Simulation summary

Q: What does ωB97M-V/SMD//B3LYP-D4 with no outer waters give for the [Ir(C2H7NO)(H2O)4]3+ cation in aqueous media (octahedral, singlet, ligand bound by 1 alcohol OH and 1 amine N, protonated at coordinated alcohol O; ligand, in any protonation state: ethanolamine)?
A: The Wiberg bond order between iridium and the ligand's amine nitrogen is 0.55, the Wiberg bond order from Ir to the ligand's alcohol OH is 0.39, the Ir–Ow Wiberg bond index (min) is 0.30 and the highest Wiberg bond index (WBI) between Ir and a coordinated water molecule is 0.39.